Simulation summary

C2H12ClNNa2O8P2 (No. 11)
functional: r2SCAN+rVV10
rms displacement along one axis at 0 K (Cl): 0.064 Å